crystal & case & method & remark & forward reaction barrier [eV] & reverse barrier [eV] & reaction energy ΔEr (EFS − EIS) [eV] \\
\hline
a regular O atom near the interface of amorphous HfO2 on amorphous InGa3Zn2O8 & 1.0 Å into the amorphous HfO2 from interface 1, total charge +1, reaction: O-H → H on another O, sought towards the channel's middle & DFT-r2SCAN & one path at one site in one model; not checked against measurements & 0.16 & 0.32 & -0.16 \\